First-principles data

- (10-10) trigonal Al2ScGa3N6 surface (P31m, No. 157), film thickness 9.8 Å: DFT (PBE) ionisation energy 5.93 eV
- rhombohedral SrBaF4 (R-3m, No. 166): HSE06@PBE computed largest Eg near the Fermi energy 8.569 eV, computed HOMO-LUMO gap 8.569 eV
- Hf2ZrTiO8 (P-42m), neutral Hf vacancy, 24-atom cell: DFT (PBE) net magnetic moment of the simulation cell (spin only) 4 Bohr magnetons
- quartz (silicon(IV) oxide) (P3221, No. 154), (0001) slab, film thickness 9.1 Å: DFT (PBEsol) average nearest-neighbor distance 1.593 angstrom, film thickness measured between the outermost atomic centers 8.160 angstrom, minimum nearest-neighbour distance 1.521 angstrom
- tetragonal AlNaGe (P4/nmm, No. 129): MS2 density of states within about 0.2 eV of the Fermi energy 0.130 states/eV per atom
- trigonal Bi2SrO6 (P-31m, No. 162): DFT (PBEsol) computed energy gap 1.31 eV; vs experiment: optical gap = 1.93 eV (diffuse reflectance)
- 2H-WTe2 (P63/mmc), sheet, 2 layers: DFT (PBE) ionisation energy 4.64 eV
- orthorhombic hafnium germanate (HfGeO4) (Cmmm, No. 65), neutral O-site vacancy (V_O) (next to 1 Ge and 2 Hf), relative to the pure elements, supercell of 24 atoms: r2SCAN meta-GGA (remark: doubtful: it includes the strain energy of another functional's geometry) E_form 5.64 eV
- L12 Rh3Hf, neutral H at an interstitial site (H_i), 32-atom supercell: DFT (PBE) density of states within about 0.4 eV of the Fermi energy 0.856 states/eV per atom
- CuPt-ordered In2PAs (R3m), (11-20) surface, 8.5 Å film: DFT (PBE) E_vac − E_CBM 3.96 eV
- orthorhombic OsB2 (Pmmn), C substituting for B, 6.25% C: DFT (PBE) density of states within about 0.4 eV of the Fermi energy 0.251 states/eV per atom
- (100) orthorhombic Ti2CSi surface (Pmn21, No. 31), film thickness 8.9 Å: r²SCAN+rVV10 (remark: doubtful: it includes the strain energy of another functional's geometry) surface formation energy 2.26 J/m^2